Simulation summary

At the r²SCAN+rVV10 level, the reaction NH3(g) → NH2* + H* (dissociative adsorption; NH2 goes to the Ga adatom and H to the N rest atom) at an adatom and the nearest rest atom (bare Ga and bare N) on clean GaN(000-1) surface with gallium adatoms in a (2×2) arrangement (cell cross-section 1.05 nm² parallel to the surface) shows a transition-state interatomic distance of the N–Ga bond made in the reaction of 2.02 angstrom, a transition-state interatomic distance of the H–N bond made in the reaction of 1.44 angstrom, a d(N–H) at the TS (bond cleaved) of 1.27 angstrom and a lower bound on the imaginary mode frequency at the first-order saddle point of 1187 cm-1.